Ni(CH2CHCH2)2 on Ni/Si-terminated NiSi(111) by RPBE//rev-vdW-DF2 (remark: the same calculation in rev-vdW-DF2 missed its lab check) -> adsorption energy (negative if bound) -1.78 eV, formation energy (against Ni(s), CH4(g) and H2(g)) 5.97 eV
clean p(2×2) Si(100) with tilted (buckled) surface dimers and adsorbed MoOCl4, molecular adsorption, coverage 0.85 nm⁻² by r²SCAN+rVV10 (remark: this method missed its lab check; partly dissociated, with a bond stretched by over 18%; at best metastable, as a reacted form is lower in r2SCAN+rVV10) -> adsorption energy (negative if bound) -4.75 eV
gas-phase reaction S(NMe2)2 → S(NMe2) + NMe2 by r²SCAN-D4//PBE0-D3(BJ) (remark: not checked against measurements) -> bond dissociation enthalpy at 298 K 177.4 kJ/mol
aqueous conversion of [RuF(OH)4(H2O)]²⁻ (octahedral, doublet) to [RuF(OH)4]²⁻ (square pyramidal, quartet), balanced with H2O(l) by PBE0-D3(BJ)/SMD//B3LYP-D4 with no outer waters (remark: not checked against measurements) -> standard Gibbs energy change at 25 °C 16.4 kJ/mol